Simulation summary

compound, space group, system, theory, substitution energy [eV]
Mg3Se2Te, Cc, "Sb dopant on a Te site (Sb_Te), 1 in 8", DFT-HSE06, 2.56
ordered Cd0.25Hg0.25Zn0.5Se, P1, "Ga dopant on a Zn site (Ga_Zn) (site 2 of 2), 1 in 8", MACE-MPA-0 (machine-learned potential), 0.59